First-principles data

AgOCN [P21/m]
functional: r²SCAN
high-frequency dielectric constant: 3.47

ZrSiAs [P4/nmm]
functional: GGA-PBEsol
electrical resistivity at 300 K: 17.9 μΩ cm

InS (indium monosulfide) [P63/mmc]
functional: r²SCAN
heat of formation: -0.71 eV atom⁻¹
lab value: InS (Pnnm): formation enthalpy -138.1 kJ/mol (298.15 K)

Mo3Ac2Si4 [P21/c]
functional: r²SCAN
heat of formation: -0.43 eV atom⁻¹

AlPd2I [I4/mmm]
functional: r²SCAN
width of the spectral range with hyperbolic behavior: 0.14 eV
CIELAB chroma C*_ab: 4
CIE L*: 64
redness (a*): 4
color coordinate b*: -1
minimum plasma frequency over polarization directions: 0.54 eV

BiI2O6Cl [P3]
functional: r²SCAN
heat of formation: -0.54 eV atom⁻¹

AuCsH2 [I4/mcm]
functional: r2SCAN+rVV10
pressure coefficient of the mean refractive index: 67.35 10⁻³ per GPa
max. stress optical coefficient (SOC): 92.5 per TPa
maximum acousto-optical figure of merit n⁶p²/(ρv³) for longitudinal sound waves: 298.58 10⁻¹⁵ s³/kg
maximum Brillouin figure of merit n⁷p²/(ρv): 1108.4 10⁻⁹ m² s/kg

Na2CS3 (sodium thiocarbonate) [P-62m]
functional: HSE
theoretical bandgap energy: 1.22 eV